First-principles data

Formula	Space group	System	Theory	Calculated band gap [eV]	expt.
(11-20) In6Pd2Rh surface	P-3m1	d_slab = 4.5 Å	MGGAC	0.00	-
FePd3Au	C2/c	(001) surface, 9.0 Å film	DFT-HSE06	0.00	-
SnGaAg4Au4	C2	-	HSEsol	0.00	-
La3Ba	-	(11-20) thin film, thickness t ≈ 11 Å	DFT-PBEsol	0.00	-
CoPt2Cu	P4/mmm	(110) surface, 3.8 Å film	DFT (LDA)	0.00	-
sodium zirconium chloride	R-3	ultrathin sheet, thickness 1 layer	HSE06+D3(BJ)	5.22	-
MoW2TaP4	P-6m2	-	HISS	0.00	-
(110) AlAgLa4 surface	P4/mmm	d_slab = 10.9 Å	DFT-r2SCAN	0.00	-
(101) Mn5WTa4 surface	P4/mmm	d_slab = 11.8 Å	DFT-HSE06	0.00	-
CaSr4Ba7	P-3m1	-	HSE03	0.00	-
(001) NiIrSi surface	P4/nmm	d_slab = 11.9 Å	DFT-HSE06	0.00	-
Rh3Pu	R-3m	-	DFT-PBEsol	0.00	Rh3Pu (AuCu3 type, Pm-3m): band gap 0 eV (metallic, no gap)